Calculated properties

compound & case & theory & remark & ¹⁷O C_Q [MHz] & asymmetry parameter of the nuclear quadrupole interaction \\
\hline
a-InGaZnO4 (cooling rate 3 K/ps) & O atom (bonded to 1 In, 1 Ga and 1 Zn at 1.84 to 2.13 Å), defect-free quenched configuration #4 & DFT-r2SCAN & such values missed their lab check; a learned potential made the glass; the sign means little, as η is near 1 & -4.36 & 1 \\